{"compound": "Y2Nb3VGe4", "space_group": "C222", "method": "GGA-PBEsol", "near-Fermi-level density of states (DOS, window half-width ≈ 0.2 eV) [states/eV per atom]": 0.361}
{"compound": "MgScIr4", "space_group": "F-43m", "system": "uniaxial strain ε = -1% along [111]", "method": "HSE12s+SOC", "near-Fermi-level density of states (DOS, window half-width ≈ 0.2 eV) [states/eV per atom]": 0.699}
{"compound": "CaMgFeGa2", "space_group": "P4/mmm", "method": "GGA-PBEsol", "remark": "not the ground state; doubtful", "near-Fermi-level density of states (DOS, window half-width ≈ 0.2 eV) [states/eV per atom]": 0.511}
{"compound": "CuZn", "space_group": "Pmmn", "method": "WC", "near-Fermi-level density of states (DOS, window half-width ≈ 0.2 eV) [states/eV per atom]": 0.268}
{"compound": "CaIrO3", "space_group": "P6322", "system": "+1.5% isotropic strain within the (0001) plane", "method": "DFT-LDA", "near-Fermi-level density of states (DOS, window half-width ≈ 0.2 eV) [states/eV per atom]": 0.532, "average of the two in-plane principal stresses (tension taken as positive) [GPa]": 2.875}
{"compound": "In3GaAs2Sb2", "space_group": "Pm", "method": "MN15-L", "near-Fermi-level density of states (DOS, window half-width ≈ 0.2 eV) [states/eV per atom]": 0.044}
{"compound": "Ag8Ni", "space_group": "I4/mmm", "system": "-1.5% isotropic strain within the (001) plane", "method": "GGA-PBEsol", "near-Fermi-level density of states (DOS, window half-width ≈ 0.2 eV) [states/eV per atom]": 0.327, "E_strained − E_unstrained [meV atom⁻¹]": 1.789, "average of the two in-plane principal stresses (tension taken as positive) [GPa]": -1.196}
{"compound": "Cu2NiSn", "space_group": "P4/mmm", "system": "uniaxial strain ε = -4.5% along [110]", "method": "DFT-LDA", "near-Fermi-level density of states (DOS, window half-width ≈ 0.2 eV) [states/eV per atom]": 0.409, "mean carrier speed at the Fermi energy [10⁵ m/s]": 7.449}
{"compound": "Mo4N3", "space_group": "I4/mmm", "method": "r²SCAN", "near-Fermi-level density of states (DOS, window half-width ≈ 0.2 eV) [states/eV per atom]": 0.911}
{"compound": "Ba2Mn2Rh2As3P", "space_group": "C2", "system": "under 4.5 GPa pressure", "method": "r²SCAN", "near-Fermi-level density of states (DOS, window half-width ≈ 0.2 eV) [states/eV per atom]": 0.519}
{"compound": "AuAg4NiSn2", "space_group": "Amm2", "system": "on the lattice of AuCu4NiSn2", "method": "r²SCAN", "near-Fermi-level density of states (DOS, window half-width ≈ 0.2 eV) [states/eV per atom]": 0.325}
{"compound": "Mn2Rh3Sb", "space_group": "P-3m1", "system": "-3% biaxial strain in the (0001) plane", "method": "r²SCAN", "near-Fermi-level density of states (DOS, window half-width ≈ 0.2 eV) [states/eV per atom]": 0.284, "spin polarisation in the vicinity of the Fermi level [%]": 54.87, "maximum site-projected spin moment [μB]": 3.976, "E_strained − E_unstrained [meV atom⁻¹]": 32.42, "average of the two in-plane principal stresses (tension taken as positive) [GPa]": -11.84}
{"compound": "Hf2Ti2IrCu", "space_group": "P4/mmm", "system": "-2.4% isotropic strain within the (001) plane", "method": "GGA-PBEsol", "near-Fermi-level density of states (DOS, window half-width ≈ 0.2 eV) [states/eV per atom]": 0.501, "E_strained − E_unstrained [meV atom⁻¹]": 13.52, "average of the two in-plane principal stresses (tension taken as positive) [GPa]": -5.176}
{"compound": "ReMoS4", "system": "ultrathin sheet", "method": "DFT-LDA", "near-Fermi-level density of states (DOS, window half-width ≈ 0.2 eV) [states/eV per atom]": 0.600}
{"compound": "Ru3Se4", "space_group": "R-3m", "method": "vdW-DF-cx", "near-Fermi-level density of states (DOS, window half-width ≈ 0.2 eV) [states/eV per atom]": 1.159}
{"compound": "Sr2Pt6Sn", "space_group": "C2/m", "method": "SOGGA11", "near-Fermi-level density of states (DOS, window half-width ≈ 0.2 eV) [states/eV per atom]": 0.410}
{"compound": "Ta3Co5", "space_group": "Cmmm", "method": "TM", "near-Fermi-level density of states (DOS, window half-width ≈ 0.2 eV) [states/eV per atom]": 0.928}
{"compound": "BiSe2", "space_group": "R-3m", "method": "HSE12s", "near-Fermi-level density of states (DOS, window half-width ≈ 0.2 eV) [states/eV per atom]": 0.712}
{"compound": "ordered Ta0.5Nb0.5Rh3", "space_group": "P4/mmm", "system": "-4.5% isotropic strain within the (001) plane", "method": "r²SCAN", "near-Fermi-level density of states (DOS, window half-width ≈ 0.2 eV) [states/eV per atom]": 0.545, "E_strained − E_unstrained [meV atom⁻¹]": 100.1, "average of the two in-plane principal stresses (tension taken as positive) [GPa]": -26.14}
{"compound": "BaZrN2", "space_group": "R-3m", "method": "r²SCAN", "near-Fermi-level density of states (DOS, window half-width ≈ 0.2 eV) [states/eV per atom]": 0.077}
{"compound": "Nb2TiTa2C5", "space_group": "R3m", "system": "under 4 GPa pressure", "method": "r²SCAN", "near-Fermi-level density of states (DOS, window half-width ≈ 0.2 eV) [states/eV per atom]": 0.293}
{"compound": "MnRh2Ga", "space_group": "Fm-3m", "method": "OFR2", "near-Fermi-level density of states (DOS, window half-width ≈ 0.2 eV) [states/eV per atom]": 0.629, "mean carrier speed at the Fermi energy [10⁵ m/s]": 2.350, "spin polarisation in the vicinity of the Fermi level [%]": 81.79, "maximum site-projected spin moment [μB]": 3.496}
{"compound": "Nb5Mn", "space_group": "P4/mmm", "system": "+2% [100] uniaxial strain, lateral dimensions fixed", "method": "optB88-vdW", "near-Fermi-level density of states (DOS, window half-width ≈ 0.2 eV) [states/eV per atom]": 1.000}
{"compound": "Ru7Co", "space_group": "Fm-3m", "system": "+1.6% isotropic strain within the (001) plane", "method": "GGA-PBEsol", "near-Fermi-level density of states (DOS, window half-width ≈ 0.2 eV) [states/eV per atom]": 1.086, "E_strained − E_unstrained [meV atom⁻¹]": 11.27, "average of the two in-plane principal stresses (tension taken as positive) [GPa]": 8.309}
{"compound": "NiAl2", "space_group": "C2/m", "system": "-1.5% isotropic strain within the (100) plane", "method": "DFT-LDA", "near-Fermi-level density of states (DOS, window half-width ≈ 0.2 eV) [states/eV per atom]": 0.431, "E_strained − E_unstrained [meV atom⁻¹]": 4.333, "average of the two in-plane principal stresses (tension taken as positive) [GPa]": -3.464}
{"compound": "Hg4CdS3Se2", "space_group": "R3m", "method": "TASK", "near-Fermi-level density of states (DOS, window half-width ≈ 0.2 eV) [states/eV per atom]": 0.362}
{"compound": "PtAuSb2", "space_group": "P-3m1", "method": "GGA-PBEsol", "near-Fermi-level density of states (DOS, window half-width ≈ 0.2 eV) [states/eV per atom]": 0.436, "mean carrier speed at the Fermi energy [10⁵ m/s]": 6.711}
{"compound": "Ir4NiCu", "space_group": "P3m1", "method": "GGA-PBEsol", "near-Fermi-level density of states (DOS, window half-width ≈ 0.2 eV) [states/eV per atom]": 1.345}
{"compound": "MnFePtNi", "space_group": "P4mm", "method": "GGA-PBEsol", "remark": "not the ground state", "near-Fermi-level density of states (DOS, window half-width ≈ 0.2 eV) [states/eV per atom]": 1.262, "mean carrier speed at the Fermi energy [10⁵ m/s]": 2.213, "spin polarisation in the vicinity of the Fermi level [%]": -69.76, "maximum site-projected spin moment [μB]": 3.466}
{"compound": "Ca2Au6In", "space_group": "Fm-3m", "method": "vdW-DF-cx", "near-Fermi-level density of states (DOS, window half-width ≈ 0.2 eV) [states/eV per atom]": 0.263}
{"compound": "TiVN2", "space_group": "R-3m", "method": "DFT-LDA", "near-Fermi-level density of states (DOS, window half-width ≈ 0.2 eV) [states/eV per atom]": 0.583}
{"compound": "La4Pb2O", "space_group": "I4/mmm", "method": "HSE", "remark": "doubtful: the average over energy may be far from the value at the Fermi level itself, and can even change the other way", "near-Fermi-level density of states (DOS, window half-width ≈ 0.2 eV) [states/eV per atom]": 0.824}